Computed values

Crystal	Symmetry	Method	Highest lattice vibrational frequency [cm-1]	Average phonon frequency ⟨ω⟩ [cm-1]	Θ$_D$ from the first moment of the phonon DOS [K]	Maximum phonon gap [cm-1]	ZPVE [meV atom⁻¹]	Specific heat at constant volume at 298 K [kJ/(kg K)]
TiW7	P4/mmm	r2SCAN	311	178	342	66	33.1	0.140